Calculated properties

DFT-r2SCAN run on monoclinic Be2 Mg1 S3 [#9] finished: index of refraction (polarization at polar angle 47° from z, azimuth 180° from x) = 2.132, refractive index nb (E ∥ b) = 2.133, index of refraction (polarization at polar angle 43° from z, azimuth 0° from x) = 2.139
DFT-r2SCAN run on monoclinic Cu2SiS3 finished: index of refraction (polarization at polar angle 77° from z, azimuth 0° from x) = 2.774, refractive index nb (E ∥ b) = 2.807
DFT-r2SCAN run on SiC [P63mc] finished: ordinary refractive index = 2.562, index of refraction for c-polarized light = 2.603 [experimental value: SiC (6H, P63mc): refractive index 2.69 (at 589 nm, along c); SiC (phase not stated): refractive index 2.68 (at 496 nm, in the basal plane)]
DFT-r2SCAN run on monoclinic Be2 Mg1 Se3 [#9] finished: index of refraction (polarization at polar angle 44° from z, azimuth 180° from x) = 2.268, refractive index nb (E ∥ b) = 2.270, index of refraction (polarization at polar angle 46° from z, azimuth 0° from x) = 2.276
DFT-r2SCAN run on Al2AsP [P-4m2] finished: ordinary refractive index = 2.791, index of refraction for c-polarized light = 2.794
DFT-r2SCAN run on chalcopyrite NaPN2 [#122] finished: ordinary refractive index = 1.955, index of refraction for c-polarized light = 1.939
DFT-r2SCAN run on CaZn2Si2O7·H2O [Aea2] finished: refractive index for light polarized along the a axis = 1.683, refractive index nb (E ∥ b) = 1.682, index of refraction for c-polarized light = 1.690 [experimental value: CaZn2Si2O7(H2O) (junitoite): refractive index 1.664 (at 589 nm)]